Computed values

[ωB97M-V//ωB97X-D3(BJ)] homogeneous gas reaction SiCl(CH3)3 + SiHCl → CH3Si(CH3)2SiHCl2 (bond insertion) (remark: this method missed its lab check on activation energies): activation enthalpy ΔH‡ at 298 K for the singlet pathway from isolated reactants = 18.0 kJ/mol
[PW6B95-D3(BJ)//ωB97X-D3(BJ)] gas-phase proton-transfer reaction Hf(OH)3Cl + H2O → Hf(OH)4 + HCl (remark: the same calculation in ωB97M-V missed its lab check on activation energies; the saddle lies below the separated products): activation enthalpy ΔH‡ at 298 K for the singlet pathway from isolated reactants = 23.1 kJ/mol
[PBE0-D3(BJ)//ωB97X-D3(BJ)] gas-phase protolysis SiH(N(CH3)2)3 + HBr → SiBr(N(CH3)2)3 + H2 (remark: the same calculation in ωB97M-V missed its lab check on activation energies): activation enthalpy ΔH‡ at 298 K for the singlet pathway from isolated reactants = 84.8 kJ/mol
[PW6B95-D3(BJ)//ωB97X-D3(BJ)] the gas-phase protolysis YCp3 + HI → YCp2I + CpH (remark: the same calculation in ωB97M-V missed its lab check on activation energies): activation enthalpy ΔH‡ at 298 K for the singlet pathway from isolated reactants = -12.5 kJ/mol
[PBE0-D3(BJ)//ωB97X-D3(BJ)] gas-phase proton-transfer reaction Hf(CH3O)4 + PH3 → Hf(CH3O)3(PH2) + CH3OH (remark: the same calculation in ωB97M-V missed its lab check on activation energies; the saddle lies below the separated products): activation enthalpy ΔH‡ at 298 K for the singlet pathway from isolated reactants = 87.4 kJ/mol
[PBE0-D3(BJ)//ωB97X-D3(BJ)] gas-phase proton-transfer reaction Hf(CH3O)(NH2)3 + NH3 → Hf(NH2)4 + CH3OH (remark: the same calculation in ωB97M-V missed its lab check on activation energies; the saddle lies below the separated products): activation enthalpy ΔH‡ at 298 K for the singlet pathway from isolated reactants = 31.7 kJ/mol
[ωB97M-V//ωB97X-D3(BJ)] gas-phase proton-transfer reaction W(OH)Br4 + H2O → W(OH)2Br3 + HBr (remark: this method missed its lab check on activation energies; strong spin-orbit coupling is left out): enthalpy of the doublet transition state relative to the separated reactants at 298 K = -0.2 kJ/mol
[CCSD(T)//ωB97X-D3(BJ)] gas-phase ligand exchange between BBr(CH3)2 and Al(CH3)3 to form B(CH3)3 and Al(CH3)2Br (remark: not checked against measurements; its basis overbinds saddles with such heavy atoms, so the barrier is probably too low): activation enthalpy ΔH‡ at 298 K for the singlet pathway from isolated reactants = -22.6 kJ/mol